Q: What does r2SCAN with HSE06 band edges give for sodium on the antimony site in cubic Ba$_4$NaO$_{12}$Sb$_3$ (Im-3m, No. 229)?
A: The ε(−/2−) − E$_v$ is 1.42 eV, the E$_c$ − ε(−/2−) is 2.16 eV, the ε(2−/3−) − E$_v$ is 2.46 eV, the E$_c$ − ε(2−/3−) is 1.12 eV, the ε(3−/4−) − E$_v$ is 2.85 eV and the E$_c$ − ε(3−/4−) is 0.73 eV.

Q: What does r²SCAN give for the (30-1) surface of Ag2B2SeS3 (C2) (ending in S over Ag2B2SeS)?
A: The surface relaxation Δz of the outer S atoms (relative to the slab center, outward positive) is 0.28 Å.

Q: What does r2SCAN with HSE06 band edges give for a dysprosium-for-aluminum substitution in monoclinic Al$_2$Ge$_2$O$_7$ (C2/c, No. 15) (at the chemical potential limit most favorable to the defect) (remark: further charges may be stable)?
A: The E$_{form}$ (E$_F$ at midgap) is 1.95 eV.

Q: What does r²SCAN give for the (101) surface plane of tetragonal TeZr$_3$ (I-4, No. 82) (top layer Te, then Te and Zr)?
A: The WF is 3.79 eV.

Q: What does r2SCAN with HSE06 band edges give for La on Ca's site in CaWO4 (I41/a) (remark: further charges may be stable)?
A: The 300 K emission peak width (FWHM) for capture of a VBM hole by the 0 charge state is 0.71 eV.

Q: What does HSE06 give for the (010) surface plane of orthorhombic Au$_2$BaS$_4$Sn (C222$_1$, No. 20) (top layer Ba, then 2 S, from the bulk band edges)?
A: The ionization potential (IP) is 3.54 eV.

Task: estimate the r2SCAN+rVV10 with HSE06 band edges result for N on Te's site in skippenite (Bi2TeSe2) (R-3m) (in the growth that favours it most).
Answer: formation energy E$_f$ of the defect with charge +1 for a Fermi level at the top of the valence band 3.58 eV and formation energy E$_f$ of the defect with charge -1 for a Fermi level at the top of the valence band 3.85 eV

Task: estimate the HSE06 result for a fluorine-for-oxygen substitution neighboring a scandium-for-zirconium substitution in m-O$_2$Zr.
Answer: ε(+/0) − E$_v$ 0.29 eV and E$_c$ − ε(+/0) 4.91 eV

Task: estimate the r²SCAN result for the (001) surface plane of monoclinic Ba$_2$BiO$_6$Sb (top layer half a layer of Bi, then O, from the bulk band edges).
Answer: ionization potential (IP) 3.48 eV

Task: estimate the r²SCAN result for the (10-10) surface plane of trigonal Mn$_2$NiO$_6$ (P-31m, No. 162) (top layer MnO$_2$, then NiO$_2$).
Answer: directionally averaged tensile surface stress -1.7 N/m

Task: estimate the r2SCAN with HSE06 band edges result for a missing germanium atom in K2NiF4-type Ca$_2$GeO$_4$ (I4/mmm, No. 139).
Answer: FWHM at 300 K of the luminescence from electron capture by a centre of charge -3 0.61 eV

Task: estimate the r²SCAN result for the (100) surface plane of L21 AlMnPd$_2$ (top layer 2 Pd, then MnAl and, on the other side, top layer MnAl, then 2 Pd).
Answer: γ$_{avg}$ 1.85 J m⁻² and isotropic part of the mean tensile surface stress 2.6 N/m

Q: What does r²SCAN give for the (100) surface plane of tetragonal NiPdTi$_4$ (P4/mmm, No. 123) (top layer half a layer of Ti$_2$Pd, then Ti$_2$Ni)?
A: The WF is 3.35 eV.

Q: What does r2SCAN with HSE06 band edges give for the aluminum self-interstitial in hexagonal AlInO$_3$ (P6$_3$/mmc, No. 194) (at the chemical potential limit most favorable to the defect) (remark: further charges may be stable)?
A: The formation energy E$_f$ of the defect with charge +3 for a Fermi level at the top of the valence band is -2.87 eV, the formation energy E$_f$ of the defect with charge +2 for a Fermi level at the top of the valence band is -0.20 eV, the formation energy E$_f$ of the defect with charge +1 for a Fermi level at the top of the valence band is 2.84 eV and the formation energy E$_f$ of the defect with charge 0 for a Fermi level at the top of the valence band is 6.86 eV.

Q: What does r²SCAN give for the (100) surface plane of orthorhombic O$_3$Sr$_2$Zn (Pnma, No. 62) (top layer Sr, then O)?
A: The surface relaxation Δz of the outer Sr atoms (relative to the slab center, outward positive) is -0.26 Å.

Q: What does r2SCAN with HSE06 band edges give for a lithium-for-magnesium substitution in benitoite-type KMgO$_9$P$_3$ (remark: further charges may be stable)?
A: The ε(0/−) − E$_v$ is 1.86 eV and the E$_c$ − ε(0/−) is 5.15 eV.